Calculated properties

Formula; Symmetry; Case; Method; Remark; Result
product complex of the gas-phase reaction Si(CH3)3(NHSi(CH3)3) + Si(OH)(NH2)3 → Si(CH3)3(OSi(NH2)3) + Si(CH3)3(NH2); -; "singlet; second reactant: a molecular model of a silanol on nitride; surface modeled: silicon nitride"; ωB97X-D3(BJ); -; "entropy at 298 K and 1 bar relative to the separated reactants -183.3 J/(mol K); total Hirshfeld charge on the first reactant's atoms 0.08 e"
OsSi2; C2/m, monoclinic; r2SCAN-optimized geometry with lattice parameters b < c < a; r²SCAN; it has a gap, or nearly one, in some functional, so may be no metal; product ρλ of resistivity and mean free path (constant mean free path, from the conductivity's mean over directions) 120 ×10⁻¹⁶ Ω m²
aqueous-phase reaction of two molecules of HF with the low-k SiCOH model cluster Si(CH3)(OH)2–OSiH3 that breaks the Si–O bond; -; associative route in 1 M pre-associated etchant with 3 extra explicit solvent waters; ωB97M-V/SMD//B3LYP-D4; "this method missed its lab check; the change with temperature is unreliable"; "Gibbs energy barrier at 80 °C (largest rise from the reactants or any minimum reached first) 78.4 kJ/mol; log10 of the Eyring rate per bond in s⁻¹ (80 °C, 1 mol/L of preassociated etchant) 1.3"
amorphous In-Ga-Zn-O (In:Ga:Zn = 4:1:1); -; "O atom (bonded to 2 In and 1 Ga; 2.82 Å from the defect) at an O vacancy holding one H (charge +1; as H on metal; the missing O was bonded to 4 In; nearest metals In at 2.0 Å, In at 2.3 Å, In at 2.6 Å, In at 2.6 Å and In at 3.5 Å)"; r²SCAN; "not checked against measurements; a learned potential made the glass; without the cell's charged background, about 0.2 eV higher per unit of positive charge; with the core hole its sign may differ"; "initial-state O 1s binding-energy shift (relative to its element's mean in the defect-free film) -0.03 eV; initial-state O 1s binding-energy shift (relative to the same atom without the defect) -0.01 eV"
HfF4 in the amorphous phase; -; ligand transfer F* + AlCl(CH3)2 → Cl* + AlF(CH3)2, which hands Cl to a top Hf atom (originally bonded to 6 F), cell area 1.39 nm²; r2SCAN+rVV10; "not checked against measurements; a ligand has nearly transferred in the adsorbed state; one site of one small amorphous model"; adsorption energy before reaction (negative if bound) -1.83 eV
HBr adsorbed on Mo(110), with half a layer of O in threefold hollows (2×1); -; coverage 0.89 per nm², reacted: split into Br (on Mo) and H (on Mo), 1 Br-H bond opened; rev-vdW-DF2; not checked against measurements; reactive adsorption energy from the gas (negative if exothermic) -2.05 eV
adatom of Se on the Se face on free-standing monolayer MoSSe (Janus 2H); -; -; r2SCAN+rVV10; not checked against measurements; formation energy when neutral (from solid Se) 1.33 eV
the gas-phase ion-pair formation e⁻ + SiHClBrI → SiHBrI⁺ + Cl⁻ + e⁻; -; -; CCSD(T)//ωB97X-D3(BJ); not checked against measurements; thermochemical threshold energy at 0 K 8.47 eV
Pca2₁ Hf0.5Zr0.5O2 with 6.25% Ga on cation sites, compensated by vacancies on 1.56% of O sites; -; ε = -3% (biaxial), (001) film, Hf15Zr15Ga2O63 SQS supercell, uniform P reversal, spacer and polar layers trading places; GGA-PBEsol; not checked against measurements; "switching barrier 53.2 meV per formula unit; energy of the reversed state relative to the start, with the dopants left in place 30.9 meV per formula unit; spontaneous polarization (half the charge switched along c) 55.2 μC/cm²"
V_O near the a-ZrO2/a-Al2O3 interface; -; 0.6 Å from interface 2 in a-ZrO2, coordinated by 1 Al and 3 Zr; HSE; "one site in one model; a nearby site is lower; a lower state of another sort isn't counted; a lower structure may be missing; this method missed its lab check; includes rebonding"; mass-weighted displacement ΔQ between the charge states (+2/0) 14.7 amu^½ Å
amorphous indium gallium oxide with an atomic In:Ga ratio of 1:1; -; "O atom (neighbours Ga at 1.85 Å (which has 6 O), Ga at 1.96 Å (5 O), In at 2.01 Å (5 O); 2.88 Å from the defect) at an O vacancy holding one H (charge -1; as H on metal; the missing O was bonded to 1 In and 2 Ga; nearest metals Ga at 1.9 Å, Ga at 2.1 Å, In at 2.2 Å, In at 3.5 Å and Ga at 3.7 Å)"; HSE06 ΔSCF on r2SCAN geometries; "not checked against measurements; a learned potential made the glass; metals trap two of the electrons, and in HSE06 such forms are almost never as stable as charge +1; without the cell's charged background, about 0.2 eV higher per unit of positive charge"; core-level O 1s binding-energy shift (relative to its element's mean in the defect-free film) -0.38 eV
monoclinic HfO2; P21/c; interstitial Co, net spin 2 μB at charge +1 and 1 μB at charge 0, in a metastable form at charge +1; HISS; this method missed its lab check; "transition level above valence band (+1/0) 5.29 eV; transition level below conduction band (+1/0) 1.28 eV"
near-interface V_Ge in a SiO2/Si0.75Ge0.25(001) stack (Si0.75Ge0.25 strained to the Si lattice); -; 0.5 Å into Si0.75Ge0.25 from interface no. 1, site having 1 Ge and 3 Si atoms as bonding partners; HSE; "one site in one model; one charge is only metastable; includes a wider rearrangement of the stack; a lower state of another sort isn't counted; this method missed its lab check; includes rebonding"; mass-weighted displacement ΔQ between the charge states (0/-2) 21.4 amu^½ Å
monoclinic ZrO2; P21/c; vacancy of O, on the O site with 3 Zr neighbours at a mean 2.09 Å, net spin 0 μB at charge +2 and 1 μB at charge +1; HISS; "the host also self-traps holes; such barriers missed their lab check, and real ones can be far lower"; "classical capture barrier from the configuration-coordinate curves (hole capture at charge +1) 2.20 eV; Marcus capture barrier (hole capture at charge +1) 1.93 eV"
HfZrO4; Pc; W on Hf's site, net spin 1 μB at charge +1 and 2 μB at charge 0; DD-r2SCAN; -; "transition level above valence band (+1/0) 3.69 eV; transition level below conduction band (+1/0) 2.64 eV"
orthorhombic (Pca2_1) Hf0.5Zr0.5O2(111) ferroelectric capacitor with Ru(0001) electrodes at zero bias; -; 6 cation planes thick, ordered alloy, hcp Ru strained to fit the film, abrupt single-domain model, polarization counted from cubic fluorite, with 1/2 O removed for each outermost cation at its top interface; PBEsol with a finer k-mesh on r2SCAN+rVV10 geometries; not checked against measurements; energy difference between the polarities (polarized up minus down) -0.12 J/m²
C_O in the Mo(110)/a-SiO2/Mo(110) stack with 1.8 excess O per nm²; -; in a-SiO2, 9.0 Å from the outermost atomic plane of the electrode at interface 1, coordinated by 2 Si, 8.9×10¹³ cm⁻²; LAK; one site in one model; "charge state at the electrode's Fermi level 0.00 e; number of Bader electrons that the electrode gains from the defect -0.05; Bader charge of the C atom -1.58 e"
monoclinic (P21/c) ZrO2 with La on 12.5% of the cation sites, Ti on 6.25% of the cation sites and compensating vacancies on 3.12% of the O sites; -; stress-free, one quasi-random Zr26La4Ti2O62 cell; r2SCAN+rVV10; "not checked against measurements; the polar phase is strongly distorted"; energy relative to the polar Pca21 phase 1.8 meV per formula unit
reaction Al(CH3)3F* → Al(CH3)3* + F* on Al-terminated RuAl(100) precovered with 16.7 F per nm²; -; A = 1.07 nm²; optB88-vdW//rev-vdW-DF2; "this method puts whole depositions too far uphill; the surface itself rearranges; an adsorbed state may be short-lived; the search may have missed a lower arrangement of the layer"; reaction energy (each species adsorbed separately) 0.06 eV
amorphous Si3N4 with surface densities of 4.3 NH2 and 4.3 NH per nm²; -; "Mo(CO)6 adsorbed on a full inhibitor layer of butanoic acid (bound by nPrCOOH + NH2* → C4H7O2* + NH3; 4.3 per nm²), less one molecule per cell,, supercell area of 1.16 nm²"; ωB97M-V//r2SCAN+rVV10; "not checked against measurements; one patch of a glass that a learned potential made; the slab has a lower form"; molecular adsorption energy (negative if bound) -0.69 eV
single Mo atom on free-standing graphene with a divacancy co-doped by N and O alternating over its 4 rim sites; -; -; r2SCAN+rVV10; "not checked against measurements; leaving the opening costs more; a lower state that displaces an atom of the sheet isn't counted"; barrier to pass through the sheet from its deepest site 1.45 eV
the reaction SiF3CH3* → SiF2CH3* + F* on Si-terminated hexagonal MoSi2(10-11); -; -; harmonic transition-state theory on r2SCAN+rVV10//rev-vdW-DF2; the same calculation in rev-vdW-DF2 missed its lab check on barriers; "log10 of the forward rate constant in s⁻¹ (200 °C) -0.5; log10 of the forward rate constant in s⁻¹ (300 °C) 1.6; log10 of the forward rate constant in s⁻¹ (400 °C) 3.0; log10 of the backward rate constant in s⁻¹ (300 °C, per site at unit coverages) 2.2; log10 of the reaction probability per collision from the gas (300 °C) -11.2"
homogeneous gas-phase protolytic reaction between CuCl and CH3OH producing Cu(CH3O) and HCl; -; -; collision-limit rate theory on ωB97M-V//ωB97X-D3(BJ); "this method missed its lab check on rates; no saddle was found, and the real rate may be far lower; the pair may be trapped as a complex"; "log10 of an upper bound on the reaction probability per collision (100 °C, high-pressure limit) -18.5; log10 of an upper bound on the reaction probability per collision (200 °C, high-pressure limit) -14.6; log10 of an upper bound on the reaction probability per collision (300 °C, high-pressure limit) -12.1; log10 of an upper bound on the reaction probability per collision (400 °C, high-pressure limit) -10.3"
La2Ir3Ge5; Ibam, orthorhombic; r2SCAN-optimized geometry with lattice parameters c < a < b; GGA-PBEsol; -; "product ρλ of resistivity and mean free path (constant mean free path, along a) 32.7 ×10⁻¹⁶ Ω m²; product ρλ of resistivity and mean free path (constant mean free path, along b) 33.4 ×10⁻¹⁶ Ω m²; product ρλ of resistivity and mean free path (constant mean free path, along c) 29.4 ×10⁻¹⁶ Ω m²; product ρλ of resistivity and mean free path (constant mean free path, from the conductivity's mean over directions) 31.8 ×10⁻¹⁶ Ω m²"
Al(C2H5)2Cp adsorbed on Al-terminated θ-CuAl2(001); -; -; rev-vdW-DF2; this method missed its lab check on binding energies; "harmonic free energy of adsorption at 10 Pa (200 °C) 0.39 eV; harmonic free energy of adsorption at 10 Pa (300 °C) 0.72 eV; harmonic free energy of adsorption at 10 Pa (400 °C) 1.05 eV"
disordered RuO2 layer on Ru(0001), with 3.8 OH per nm² (a model of ruthenium's native oxide); -; "reaction [C6H5N]H* + Hf(NMe2)4 → [C6H5N]Hf(NMe2)3* + HNMe2 (Hf(NMe2)4 = tetrakis(dimethylamido)hafnium) at a full inhibitor layer of aniline (bound by aniline + OH* → C6H6N* + H2O; 3.8 per nm²), less one molecule per cell,, 1.57 nm² cell, gas at 10 Pa"; transition-state theory on r2SCAN+rVV10; "not checked against measurements; its electronic state is in doubt; one patch of a glass that a learned potential made; with estimated vibrations"; "log10 of the net rate per site in s⁻¹, ignoring competing reactions (150 °C) -1.9; log10 of the net rate per site in s⁻¹, ignoring competing reactions (250 °C) -2.6; log10 of the net rate per site in s⁻¹, ignoring competing reactions (350 °C) -3.0"
[Cu(C6H6O7)(H2O)3] in water; -; "octahedral, doublet, ligand bound by 1 alcohol OH and 2 carboxyl O, protonated at carboxyl O and coordinated alcohol O; ligand, in any protonation state: citrate"; B3LYP-D4/C-PCM with no outer waters; -; "shortest bond length from Cu to the ligand's carboxyl O 1.959 Å; longest bond length from Cu to the ligand's carboxyl O 1.971 Å; bond length from Cu to the ligand's alcohol OH 2.341 Å; shortest bond length from Cu to water 2.051 Å; longest bond length from Cu to water 2.351 Å"
one Cr atom on free-standing pristine monolayer h-BN, at 6% biaxial tension; -; at the first-order saddle point of the penetration path; r2SCAN+rVV10; -; "distance from the sheet's mid-plane 0.24 Å; Bader charge of Cr 1.08 e; Hirshfeld moment of Cr 2.06 μB; net spin moment 2 μB; shortest Cr-N distance 1.86 Å; shortest Cr-B distance 1.90 Å"
Ru; P63/mmc, hexagonal; free-standing (0001) slab, 1.07 nm thick,, slab of 5 atomic layers, ordered Cl adlayer (7.9 atoms/nm²) on the top surface, 300 K, transport along [11-20]; r²SCAN; "not checked against measurements; the adsorbed atoms are so close that they probably repel and overlap"; "ballistic conductance per width 18.8 G₀/nm; ballistic conductance per cross-sectional area 1.37 ×10¹⁵ S/m²; ratio to the bulk's ballistic conductance per area 0.938; ratio to the bulk's conductivity (at the same constant relaxation time) 0.662; ratio to the clean film's ballistic conductance (along the same crystal direction) 0.774"
dehydrated amorphous SiO2 with strained, exposed Si sites and 1.4 free OH/nm²; -; "surface O atom (bonded to Si, and to Ga of the adsorbate; 0.9 Å below the adsorbate-free surface's top heavy atom) beside reacted GaMe3 (split into C2H6Ga (on O) and CH3 (on Si)), coverage = 0.69/nm2"; PBEsol ΔSCF on r2SCAN+rVV10 geometries; "its lab check passed, but had no case like this; one small patch, and a learned potential made the glass; the surface is metastable, as it has a lower form; other products may be lower"; "core-level O 1s binding energy (from the vacuum level of the adsorbate-free surface, calibrated to one measured line) 536.70 eV; core-level O 1s binding-energy shift (relative to the substrate's own line) -1.47 eV"
amorphous indium gallium oxide with an atomic In:Ga ratio of 1:5; -; "In atom (bonded to 5 O; 3.35 Å from the defect) at interstitial H (charge -1; as H on metal; nearest metals Ga at 1.5 Å, Ga at 2.8 Å, Ga at 3.1 Å, Ga at 3.3 Å and In at 3.4 Å)"; r²SCAN; "not checked against measurements; a learned potential made the glass; usually not the lowest form at this charge; without the cell's charged background, about 0.2 eV higher per unit of positive charge; with the core hole its sign may differ"; "initial-state In 1s binding-energy shift (relative to its element's mean in the defect-free film) 0.29 eV; initial-state In 1s binding-energy shift (relative to the same atom without the defect) -0.07 eV"
one Mo atom on a free-standing trigonal-prismatic (1H) WS2 monolayer missing two adjacent S atoms from its upper face; -; -; RPBE on r2SCAN+rVV10 geometries; the same calculation in r2SCAN+rVV10 missed its lab check; "binding energy (at its deepest site, against the free atom, positive if bound) 3.48 eV; energy relative to the free atom (at the transition state for passing through) 0.91 eV; energy relative to an adatom on the pristine sheet (at its deepest site) -3.17 eV; energy relative to an adatom on the pristine sheet (at the transition state for passing through) 1.22 eV"